TaV2C2 (space group Immm), on the lattice of ZrV2C2 / HSE / density of states within about 0.2 eV of the Fermi level: 0.304 states/eV per atom
TaCoIr (space group P63/mmc) / GGA-PBEsol / density of states within about 0.2 eV of the Fermi level: 0.714 states/eV per atom / shear modulus (Hill average): 133.8 GPa / Young's modulus (Hill average): 349.9 GPa / Poisson's ratio (Hill average): 0.308 / longitudinal speed of sound in a polycrystal: 5.240 km/s / transverse speed of sound in a polycrystal: 2.762 km/s
Ni5GaP (space group P4/mmm), +1% biaxial strain in the (100) plane / DFT-LDA / density of states within about 0.2 eV of the Fermi level: 0.174 states/eV per atom / energy relative to the unstrained cell: 2.266 meV/atom / mean in-plane stress, positive in tension: 3.229 GPa
Nb2MoRu4Ag (space group P4/mmm), -3% biaxial strain in the (001) plane / LDA (VWN) / density of states within about 0.2 eV of the Fermi level: 0.834 states/eV per atom
VTe2 (vanadium(IV) telluride) (space group R3m), at 1.5 GPa / HSE06+D3(BJ) / density of states within about 0.2 eV of the Fermi level: 0.146 states/eV per atom / spin polarisation near the Fermi level: 80.60 % / largest spin moment on one atom: 1.414 μB
TiVMoGa4 (space group I-4m2) / MS0 / density of states within about 0.2 eV of the Fermi level: 0.577 states/eV per atom
Mn3Si (trimanganese silicide) (space group P63/mmc), on the lattice of Mn3Ge / SCAN+rVV10 / density of states within about 0.2 eV of the Fermi level: 0.746 states/eV per atom / spin polarisation near the Fermi level: -33.12 % / largest spin moment on one atom: 1.843 μB [experimental value: unstrained Mn3Si (DO3, Fm-3m): ordered moment = 1.7 μB (for Mn, B site, neutron diffraction)]
Sr2Ni4Si3 (space group I-4m2), on the lattice of Sr2Pt4Si3 / DFT-LDA (remark: doubtful) / density of states within about 0.2 eV of the Fermi level: 0.872 states/eV per atom
CoPt2Ni5 (space group I4/mmm) / r²SCAN+SOC / density of states within about 0.2 eV of the Fermi level: 1.005 states/eV per atom / largest spin moment on one atom: 2.089 μB / largest orbital moment on one atom, in size: 0.066 μB
Hf2TiWC4 (space group C2/m) / DFT-LDA / density of states within about 0.2 eV of the Fermi level: 0.312 states/eV per atom
SrPb3 (space group Pm-3m) / DFT-LDA (remark: doubtful) / density of states within about 0.2 eV of the Fermi level: 0.398 states/eV per atom / mean Fermi velocity: 4.695 10⁵ m/s
Zr3TiC2Sn2 (space group P3m1) / r²SCAN / density of states within about 0.2 eV of the Fermi level: 0.414 states/eV per atom / shear modulus (Hill average): 89.28 GPa / Young's modulus (Hill average): 220.0 GPa / elastic constant C11: 246.2 GPa / elastic constant C12: 63.33 GPa / elastic constant C13: 90.27 GPa
Zr4NbCN4 (space group R3m), +2.4% biaxial strain in the (0001) plane / r²SCAN (remark: doubtful: the k-mesh, or the interpolation on it, may be too coarse) / density of states within about 0.2 eV of the Fermi level: 0.328 states/eV per atom
RuRh (space group P-3m1) / r²SCAN / density of states within about 0.2 eV of the Fermi level: 1.158 states/eV per atom
Mn2CoPb3 (space group Cmmm) / GGA-PBEsol / density of states within about 0.2 eV of the Fermi level: 1.012 states/eV per atom / spin polarisation near the Fermi level: -19.85 % / orbital moment of the most magnetic element: 0.066 μB
Mn6GaGe (space group P4/mmm) / HSE / density of states within about 0.2 eV of the Fermi level: 0.348 states/eV per atom / spin polarisation near the Fermi level: 19.93 % / largest spin moment on one atom: 4.533 μB
Co3Ni3Cu (space group Cm), on the lattice of Co3Pt3Cu / GGA-PBEsol / density of states within about 0.2 eV of the Fermi level: 1.358 states/eV per atom / spin polarisation near the Fermi level: -73.92 % / largest spin moment on one atom: 1.878 μB
TiIrCuAl5 (space group P3m1) / GGA-PBEsol / density of states within about 0.2 eV of the Fermi level: 0.453 states/eV per atom
LaLuAsBi (space group R3m) / r²SCAN / density of states within about 0.2 eV of the Fermi level: 0.123 states/eV per atom
Ta3Nb2Ni (space group Cmmm) / r²SCAN / density of states within about 0.2 eV of the Fermi level: 0.895 states/eV per atom
Eu2Co3RuSi4 (space group C222) / GGA-PBEsol / density of states within about 0.2 eV of the Fermi level: 1.171 states/eV per atom / spin polarisation near the Fermi level: 61.99 % / largest spin moment on one atom: 6.599 μB
Ag2NiAu (space group P4/mmm), at 4.5 GPa / GGA-PBEsol (remark: doubtful: the average over energy may be far from the value at the Fermi level itself, and can even change the other way) / density of states within about 0.2 eV of the Fermi level: 0.601 states/eV per atom
ZrSe2 (zirconium(IV) selenide) (space group P4/nmm), on the lattice of PuSe2 / DFT-LDA / density of states within about 0.2 eV of the Fermi level: 0.562 states/eV per atom
Pd6Ga (space group R-3) / HISS / density of states within about 0.2 eV of the Fermi level: 0.468 states/eV per atom
NiAg5In4 (space group C2/m), +2.4% biaxial strain in the (001) plane, other dimensions held / GGA-PBEsol / density of states within about 0.2 eV of the Fermi level: 0.453 states/eV per atom / mean in-plane stress, positive in tension: 3.556 GPa
La2CuAu3Sb4 (space group P-4m2) / r²SCAN (remark: doubtful) / density of states within about 0.2 eV of the Fermi level: 0.288 states/eV per atom
TaVAu4Ni2 (space group C222), on the lattice of TaVPt4Ni2 / HSEsol / density of states within about 0.2 eV of the Fermi level: 0.250 states/eV per atom / spin polarisation near the Fermi level: 17.44 % / largest spin moment on one atom: 2.218 μB
ZrRh6Al (space group P4/mmm) / MS2 / density of states within about 0.2 eV of the Fermi level: 0.681 states/eV per atom
YTiF6 (space group Fm-3m) / r²SCAN / density of states within about 0.2 eV of the Fermi level: 0.931 states/eV per atom / spin polarisation near the Fermi level: 100 % / largest spin moment on one atom: 0.901 μB
Sr2RuAgZn6 (space group C2/m) / r²SCAN / density of states within about 0.2 eV of the Fermi level: 0.403 states/eV per atom
Ti4AlSnC2 (space group P-6m2) / r²SCAN / density of states within about 0.2 eV of the Fermi level: 0.339 states/eV per atom
rock salt zirconium(III) nitride (space group Fm-3m) / vdW-DF / density of states within about 0.2 eV of the Fermi level: 0.352 states/eV per atom / mean Fermi velocity: 9.786 10⁵ m/s